DFT results

compound, functional, "d_TS(ad–Rh), shortest, lowest-barrier hop [Å]", h_TS of the easiest hop (zero at the clean surface's outermost atom) [Å], net atomic charge from Bader analysis at the saddle of the easiest hop [e], absolute Hirshfeld spin moment of the adatom at the saddle point of the easiest hop [Bohr magnetons]
isolated Sn adatom on Rh(110), PBEsol, 2.53, 1.51, 0.53, 0.00